Calculated properties

According to r²SCAN+rVV10, FePtTe4 (space group P2/m) has a net moment of 0.00 μB/atom. At the r²SCAN+U level, La7Mo7O30 (space group R-3, rhombohedral) shows a net moment of 0.07 μB/atom.